[r2SCAN+rVV10 with HSE06 band edges] TiO2(100) (P4_2/mnm)/zinc-blende BeTe(100) heterojunction: valence band step from the substrate to the film = -2.90 eV, conduction band step from the substrate to the film = -1.91 eV
[r2SCAN+rVV10 with HSE06 band edges] perovskite NdScO3(100)/orthorhombic BaTiO3(010) heterojunction, coincidence cell 2 (remark: 4f levels left out): valence band step from the substrate to the film = -0.0422 eV, conduction band step from the substrate to the film = 2.56 eV
[r2SCAN+rVV10 with HSE06 band edges] Fm-3m ThO2(110) on I-42d CuInS2(101), fit 2: valence band step from the substrate to the film = -1.47 eV, conduction band step from the substrate to the film = 3.37 eV
[r2SCAN+rVV10 with HSE06 band edges] rhombohedral AlF3(01-12)/columbite CaNb2O6(010) heterojunction: valence band step from the substrate to the film = -2.41 eV, conduction band step from the substrate to the film = 3.05 eV
[r2SCAN+rVV10 with HSE06 band edges] orthorhombic RuP2(001)/hexagonal MoSe2(0001) heterojunction, coincidence cell 2: valence band step from the substrate to the film = 0.266 eV, conduction band step from the substrate to the film = -0.0895 eV
[r2SCAN+rVV10 with HSE06 band edges] cubic Si(100)/cubic Ar(100) heterojunction: valence band step from the substrate to the film = 5.87 eV, conduction band step from the substrate to the film = -3.42 eV
[r2SCAN+rVV10 with HSE06 band edges] orthorhombic BaMgF4(010)/hexagonal WS2(0001) heterojunction: valence band step from the substrate to the film = -4.78 eV, conduction band step from the substrate to the film = 3.18 eV
[r2SCAN+rVV10 with HSE06 band edges] trigonal BaZnO2(01-12)/cubic Ge(110) heterojunction: valence band step from the substrate to the film = -3.18 eV, conduction band step from the substrate to the film = 0.127 eV
[r2SCAN+rVV10 with HSE06 band edges] cubic GaAs(110)/c-BN(110) heterojunction, coincidence cell 2: valence band step from the substrate to the film = 2.63 eV, conduction band step from the substrate to the film = -1.86 eV
[r2SCAN+rVV10 with HSE06 band edges] tetragonal Cs2HgO2(001)/cubic Si(100) heterojunction: valence band step from the substrate to the film = -0.180 eV, conduction band step from the substrate to the film = 2.11 eV
[r2SCAN+rVV10 with HSE06 band edges] hexagonal LiO(0001)/hexagonal WS2(0001) heterojunction: valence band step from the substrate to the film = 0.177 eV, conduction band step from the substrate to the film = 3.04 eV
[r2SCAN+rVV10 with HSE06 band edges] P4/nmm SrTiN2(001) on Pnma CuSbS2(001): valence band step from the substrate to the film = 1.06 eV, conduction band step from the substrate to the film = 1.34 eV
[r2SCAN+rVV10 with HSE06 band edges] hexagonal BaNiO3(11-20)/cubic SrTe(100) heterojunction: valence band step from the substrate to the film = -2.76 eV, conduction band step from the substrate to the film = -1.76 eV
[r2SCAN+rVV10 with HSE06 band edges] C2/m Ga2O3(100) on Fm-3m MgO(100): valence band step from the substrate to the film = -0.527 eV, conduction band step from the substrate to the film = -3.05 eV
[r2SCAN+rVV10 with HSE06 band edges] P21/m HfSe3(001) on Pcca BiGaO3(001): valence band step from the substrate to the film = 1.36 eV, conduction band step from the substrate to the film = -0.755 eV
[r2SCAN+rVV10 with HSE06 band edges] orthorhombic Ca2SnO4(010)/zircon-type ZrSiO4(100) heterojunction: valence band step from the substrate to the film = 0.147 eV, conduction band step from the substrate to the film = -1.87 eV
[r2SCAN+rVV10 with HSE06 band edges] tetragonal Ga2AsP(112) [zincblende (110)]/cubic Ge(110) heterojunction, coincidence cell 2: valence band step from the substrate to the film = -0.787 eV, conduction band step from the substrate to the film = 0.301 eV
[r2SCAN+rVV10 with HSE06 band edges] cubic SrCl2(111)/rocksaline MgMoN2(0001) heterojunction: valence band step from the substrate to the film = -5.47 eV, conduction band step from the substrate to the film = -0.103 eV
[r2SCAN+rVV10 with HSE06 band edges] orthorhombic SrCaSn(001)/orthorhombic Bi2GeO5(110) heterojunction: valence band step from the substrate to the film = 3.55 eV, conduction band step from the substrate to the film = 0.635 eV
[r2SCAN+rVV10 with HSE06 band edges] rock-salt KF(100)/tetragonal Bi2O2Se(101) heterojunction: valence band step from the substrate to the film = -3.73 eV, conduction band step from the substrate to the film = 3.72 eV
[r2SCAN+rVV10 with HSE06 band edges] tetragonal InGaAs2(100) [zincblende (110)]/tetragonal Cu2HgSiTe4(001) heterojunction: valence band step from the substrate to the film = -0.208 eV, conduction band step from the substrate to the film = -0.343 eV
[r2SCAN+rVV10 with HSE06 band edges] pyrochlore La2Zr2O7(110)/cuprite Cu2O(110) heterojunction: valence band step from the substrate to the film = -2.30 eV, conduction band step from the substrate to the film = 1.29 eV
[r2SCAN+rVV10 with HSE06 band edges] cubic Cs2PbCl6(110)/cuprite Cu2O(110) heterojunction: valence band step from the substrate to the film = -1.56 eV, conduction band step from the substrate to the film = -1.09 eV
[r2SCAN+rVV10 with HSE06 band edges] tetragonal ZrO2(001)/tetragonal Ba4Sb2O(001) heterojunction: valence band step from the substrate to the film = -3.74 eV, conduction band step from the substrate to the film = 0.995 eV
[r2SCAN+rVV10 with HSE06 band edges] Pnma YCuS2(100) on C2/m Ga2O3(100): valence band step from the substrate to the film = 2.72 eV, conduction band step from the substrate to the film = 1.21 eV
[r2SCAN+rVV10 with HSE06 band edges] I-42m Ag2BaGeS4(001) on Pm-3m BaSnO3(100): valence band step from the substrate to the film = 2.65 eV, conduction band step from the substrate to the film = 1.70 eV
[r2SCAN+rVV10 with HSE06 band edges] monoclinic SrSiO3(11-1)/orthorhombic Ba2ZnSb2(010) heterojunction: valence band step from the substrate to the film = -4.85 eV, conduction band step from the substrate to the film = 0.997 eV
[r2SCAN+rVV10 with HSE06 band edges] tetragonal SrS2(001)/cubic SnTe(100) heterojunction: valence band step from the substrate to the film = 0.135 eV, conduction band step from the substrate to the film = 2.26 eV
[r2SCAN+rVV10 with HSE06 band edges] P-4m2 HgCdTe2(001) [zincblende (100)] on Pnma SrZnO2(101): valence band step from the substrate to the film = 1.27 eV, conduction band step from the substrate to the film = -2.15 eV
[r2SCAN+rVV10 with HSE06 band edges] Fm-3m YN(100) on R-3c Al2O3(01-12): valence band step from the substrate to the film = 2.76 eV, conduction band step from the substrate to the film = -4.37 eV
[r2SCAN+rVV10 with HSE06 band edges] P21/m V2O5(001) on P42/nmc ZrO2(101): valence band step from the substrate to the film = -1.42 eV, conduction band step from the substrate to the film = -4.28 eV
[r2SCAN+rVV10 with HSE06 band edges] monoclinic AlGa3N4(010) [wurtzite (11-20)]/tetragonal Bi2O2Se(112) heterojunction: valence band step from the substrate to the film = -0.626 eV, conduction band step from the substrate to the film = 2.16 eV